Computed values

According to LAK on r2SCAN geometries, an O atom (bonded to 3 In and 1 Ga at 1.93 to 2.45 Å) in amorphous In-Ga oxide (In:Ga = 2:1) (defect-free, quenched sample 2) (remark: such values missed their lab check; a learned potential made the glass) has a quadrupole coupling C_Q of ¹⁷O of 3.39 MHz. At the LAK on r2SCAN geometries level, an O atom (bonded to 1 In, 1 Ga and 2 Zn at 1.82 to 2.24 Å) in amorphous In-Ga-Zn oxide (In:Ga:Zn = 1:1:2) (defect-free, quenched sample 4) (remark: such values missed their lab check; a learned potential made the glass) shows a quadrupole coupling C_Q of ¹⁷O of 3.13 MHz. At the LAK on r2SCAN geometries level, an O atom (bonded to 1 In, 1 Ga and 2 Zn; 3.08 Å from the defect) at interstitial H (charge +1; as a hydroxyl; nearest metals Ga at 2.5 Å, Zn at 2.7 Å, In at 2.9 Å, Ga at 3.0 Å and In at 3.0 Å) in amorphous InGaZnO4 of low density (5.24 g/cm³) (remark: such values missed their lab check; a learned potential made the glass; the sign means little, as η is near 1) shows a quadrupole coupling C_Q of ¹⁷O of -1.69 MHz. According to LAK on r2SCAN geometries, an O atom (bonded to 2 Ga and 2 Zn; 3.51 Å from the defect) at an O vacancy holding one H (charge -1; as H on metal; the missing O was bonded to 2 Ga and 2 Zn; nearest metals Ga at 1.1 Å, Ga at 1.7 Å, Zn at 2.5 Å, Ga at 3.2 Å and Zn at 3.4 Å) in a-GaZnO (Ga:Zn = 2:1) (remark: such values missed their lab check; a learned potential made the glass; metals trap two of the electrons, and in HSE06 such forms are almost never as stable as charge +1; includes a lasting rearrangement of the glass; the sign means little, as η is near 1) has a quadrupole coupling C_Q of ¹⁷O of -2.23 MHz. According to HSE06 on r2SCAN geometries, an O atom (bonded to 4 In at 2.07 to 2.21 Å) in a-InGaO (In:Ga = 3:1) (defect-free, quenched sample 1) (remark: such values missed their lab check; a learned potential made the glass) has a quadrupole coupling C_Q of ¹⁷O of 2.08 MHz. At the LAK on r2SCAN geometries level, an O atom (bonded to 2 Ga and 1 Zn; 2.99 Å from the defect) at an O vacancy holding one H (charge -1; as H on metal; the missing O was bonded to 1 Ga and 3 Zn; nearest metals Ga at 1.5 Å, Zn at 1.7 Å, Zn at 1.8 Å, Zn at 2.0 Å and Ga at 3.3 Å) in a-GaZnO (Ga:Zn = 1:1) (remark: such values missed their lab check; a learned potential made the glass; metals trap two of the electrons, and in HSE06 such forms are almost never as stable as charge +1) shows a quadrupole coupling C_Q of ¹⁷O of 3.99 MHz. According to r2SCAN, an O atom (bonded to 2 In and 2 Zn; 2.43 Å from the defect) at interstitial H (charge -1; as a hydroxyl; nearest metals Zn at 2.2 Å, Zn at 2.3 Å, In at 2.5 Å, In at 2.6 Å and In at 2.6 Å) in a-InZnO (In:Zn = 1:3) (remark: such values missed their lab check; a learned potential made the glass; it may ionize in a larger cell; metals trap two of the electrons, and in HSE06 such forms are almost never as stable as charge +1; includes a lasting rearrangement of the glass) has a quadrupole coupling C_Q of ¹⁷O of 1.83 MHz and a field-gradient asymmetry η of 0.17. According to r2SCAN, an O atom (bonded to 2 In and 2 Zn; 3.64 Å from the defect) (the higher in coupling of 2 such) at an O vacancy holding one H (charge -1; as H on metal; the missing O was bonded to 1 In, 1 Ga and 1 Zn; nearest metals In at 1.7 Å, In at 2.0 Å, In at 2.3 Å, Zn at 2.3 Å and Zn at 3.7 Å) in amorphous In-Ga-Zn-O (In:Ga:Zn = 5:1:6) (remark: such values missed their lab check; a learned potential made the glass; the structure isn't a minimum in HSE06; metals trap two of the electrons, and in HSE06 such forms are almost never as stable as charge +1) has a quadrupole coupling C_Q of ¹⁷O of -3.23 MHz and a field-gradient asymmetry η of 0.47. At the r2SCAN level, an O atom (of a hydroxyl; neighbours Ga at 2.07 Å (which has 5 O), In at 2.24 Å (6 O), In at 2.26 Å (6 O); H at 0.978 Å; 0.98 Å from the defect) at interstitial H (charge +1; as a hydroxyl; nearest metals In at 2.4 Å, Ga at 2.5 Å, In at 2.6 Å, Ga at 3.0 Å and Ga at 3.4 Å) in a-InGaO (In:Ga = 1:5) (remark: such values missed their lab check; a learned potential made the glass) shows a quadrupole coupling C_Q of ¹⁷O of -5.28 MHz and a field-gradient asymmetry η of 0.23. According to HSE06 on r2SCAN geometries, an O atom (bonded to 2 In and 2 Ga; 3.40 Å from the defect) at interstitial H (charge +1; as a hydroxyl; nearest metals Zn at 2.3 Å, Zn at 2.5 Å, In at 2.7 Å, Ga at 2.9 Å and Ga at 3.0 Å) in amorphous In-Ga-Zn oxide (In:Ga:Zn = 2:2:1) (remark: such values missed their lab check; a learned potential made the glass; includes a lasting rearrangement of the glass) has a quadrupole coupling C_Q of ¹⁷O of -2.25 MHz. At the HSE06 on r2SCAN geometries level, an O atom (bonded to 4 In; 2.76 Å from the defect) at an O vacancy holding one H (charge +1; as H on metal; the missing O was bonded to 2 In, 1 Ga and 1 Zn; nearest metals Zn at 2.0 Å, In at 2.1 Å, Ga at 2.3 Å, In at 2.5 Å and Zn at 3.2 Å) in amorphous In-Ga-Zn-O (In:Ga:Zn = 3:1:2) (remark: such values missed their lab check; a learned potential made the glass) shows a quadrupole coupling C_Q of ¹⁷O of 4.18 MHz. According to r2SCAN, an O atom (bonded to 1 In, 1 Ga and 2 Zn; 2.64 Å from the defect) at an O vacancy holding two H (charge +2; as one H on metal and a hydroxyl; the missing O was bonded to 1 In and 3 Zn; nearest metals Zn at 1.7 Å, Zn at 2.2 Å, Zn at 2.2 Å, In at 2.5 Å and Zn at 3.0 Å) in amorphous In-Ga-Zn-O (In:Ga:Zn = 2:1:3) (remark: such values missed their lab check; a learned potential made the glass) has a quadrupole coupling C_Q of ¹⁷O of 3.29 MHz and a field-gradient asymmetry η of 0.62. At the LAK on r2SCAN geometries level, an O atom (of a hydroxyl; neighbours Ga at 2.01 Å (which has 5 O), Zn at 2.05 Å (5 O), Ga at 2.14 Å (5 O); H at 1.000 Å; 1.0 Å from the defect) at interstitial H (charge -1; as a hydroxyl; nearest metals Zn at 2.5 Å, Ga at 2.5 Å, Ga at 2.6 Å, Ga at 2.8 Å and Ga at 3.2 Å) in amorphous In-Ga-Zn-O (In:Ga:Zn = 2:3:1) (remark: such values missed their lab check; a learned potential made the glass; metals trap two of the electrons, and in HSE06 such forms are almost never as stable as charge +1) shows a quadrupole coupling C_Q of ¹⁷O of -5.05 MHz and a field-gradient asymmetry η of 0.58. According to HSE06 on r2SCAN geometries, an O atom (of a hydroxyl; neighbours Zn at 2.10 Å (which has 4 O), In at 2.21 Å (5 O), In at 2.28 Å (5 O); H at 1.007 Å; 1.01 Å from the defect) at interstitial H (charge +1; as a hydroxyl; nearest metals Ga at 2.5 Å, Zn at 2.6 Å, In at 2.7 Å, Zn at 2.8 Å and In at 3.0 Å) in amorphous In-Ga-Zn-O (In:Ga:Zn = 2:1:1) (remark: such values missed their lab check; a learned potential made the glass; includes a lasting rearrangement of the glass; the sign means little, as η is near 1) has a quadrupole coupling C_Q of ¹⁷O of 4.08 MHz and a field-gradient asymmetry η of 0.81. According to r2SCAN, an O atom (bonded to 3 In; 3.94 Å from the defect) at interstitial H (charge -1; as H on metal; nearest metals In at 1.8 Å, In at 1.9 Å, In at 2.8 Å, In at 2.9 Å and In at 3.5 Å) in In₂O₃ in the amorphous state (remark: such values missed their lab check; a learned potential made the glass; usually not the lowest form at this charge) has a quadrupole coupling C_Q of ¹⁷O of 4.44 MHz and a field-gradient asymmetry η of 0.28. According to HSE06 on r2SCAN geometries, an O atom (bonded to 2 Ga and 1 Zn; 3.96 Å from the defect) at an O vacancy (charge +2; the missing O was bonded to 1 In, 1 Ga and 2 Zn; nearest metals In at 2.4 Å, Zn at 2.5 Å, Zn at 2.8 Å, Ga at 3.0 Å and Ga at 3.3 Å) in amorphous In-Ga-Zn-O (In:Ga:Zn = 1:3:2) (remark: such values missed their lab check; a learned potential made the glass) has a quadrupole coupling C_Q of ¹⁷O of 6.16 MHz. According to LAK on r2SCAN geometries, an O atom (bonded to 2 In and 2 Zn; 3.37 Å from the defect) at interstitial H (charge -1; as a hydroxyl; nearest metals Zn at 2.3 Å, Zn at 2.6 Å, Zn at 2.6 Å, Zn at 2.6 Å and Zn at 2.7 Å) in amorphous In-Zn oxide (In:Zn = 1:2) (remark: such values missed their lab check; a learned potential made the glass; it may ionize in a larger cell; metals trap two of the electrons, and in HSE06 such forms are almost never as stable as charge +1) has a quadrupole coupling C_Q of ¹⁷O of 1.18 MHz. At the HSE06 on r2SCAN geometries level, an O atom (bonded to 2 In and 2 Zn; 3.88 Å from the defect) at interstitial H (charge -1; as a hydroxyl; nearest metals Zn at 2.4 Å, Zn at 2.4 Å, In at 2.7 Å, In at 2.7 Å and Ga at 2.7 Å) in amorphous In-Ga-Zn-O (In:Ga:Zn = 5:1:3) (remark: such values missed their lab check; a learned potential made the glass; it may ionize in a larger cell; metals trap two of the electrons, and in HSE06 such forms are almost never as stable as charge +1) shows a quadrupole coupling C_Q of ¹⁷O of -2.33 MHz. According to LAK on r2SCAN geometries, an O atom (bonded to 4 Zn; to 1 In and 3 Zn without the defect; 2.30 Å from the defect) at interstitial H (charge -1; as a hydroxyl; nearest metals Zn at 2.5 Å, Zn at 2.6 Å, In at 2.7 Å, In at 2.8 Å and Zn at 2.9 Å) in amorphous In-Ga-Zn-O (In:Ga:Zn = 1:1:4) (remark: such values missed their lab check; a learned potential made the glass; it may ionize in a larger cell; metals trap two of the electrons, and in HSE06 such forms are almost never as stable as charge +1) has a quadrupole coupling C_Q of ¹⁷O of 3.10 MHz. At the LAK on r2SCAN geometries level, an O atom (bonded to 3 In and 1 Zn; 3.59 Å from the defect) at interstitial H (charge +1; as a hydroxyl; nearest metals In at 2.4 Å, In at 2.5 Å, In at 2.6 Å, In at 2.8 Å and In at 3.3 Å) in a-InZnO (In:Zn = 5:1) (remark: such values missed their lab check; a learned potential made the glass) shows a quadrupole coupling C_Q of ¹⁷O of 1.69 MHz. According to LAK on r2SCAN geometries, an O atom (bonded to 4 In at 2.13 to 2.33 Å) in amorphous In-Ga-Zn-O (In:Ga:Zn = 4:1:1) (defect-free, quenched sample 4) (remark: such values missed their lab check; a learned potential made the glass) has a quadrupole coupling C_Q of ¹⁷O of 1.96 MHz. According to r2SCAN with semicore states, an O atom (bonded to 2 In and 2 Zn at 2.04 to 2.22 Å) in a-InZnO (In:Zn = 2:1) (defect-free, quenched sample 1) (remark: such values missed their lab check; a learned potential made the glass) has a quadrupole coupling C_Q of ¹⁷O of 3.59 MHz.